First-principles data

formula & symmetry & theory & density of states within about 0.2 eV of the Fermi level [states/eV per atom] & mean Fermi velocity [10⁵ m/s] \\
\hline
rhombohedral NbBSi$_2$ & #160 & optB88-vdW & 0.401 & 5.439 \\